Simulation summary

Calculations on Li_i diffusion in WSi2 (I4/mmm, tetragonal) with PBEsol on r2SCAN geometries (remark: not checked against measurements; may not be converged with the cell's size) yield an E_sol of Li at the highest saddle point (μ_Li = E_bulk) of 5.78 eV.
With RPBE on r2SCAN geometries, we obtain for Li_i diffusion in MoSi2 (I4/mmm, tetragonal) (remark: not checked against measurements; may not be converged with the cell's size) an E_sol of Li at the highest saddle point (μ_Li = E_bulk) of 5.16 eV.
With r²SCAN, we obtain for Mn_i diffusion in Ti (P63/mmc, hexagonal) (remark: not checked against measurements) an E_sol of Mn at the highest saddle point (μ_Mn = E_bulk) of 1.84 eV.
Calculations on Mo_i diffusion in ZrB2 (P6/mmm, hexagonal) with r²SCAN (remark: not checked against measurements; may not be converged with the cell's size) yield an E_sol of Mo at the highest saddle point (μ_Mo = E_bulk) of 13.83 eV.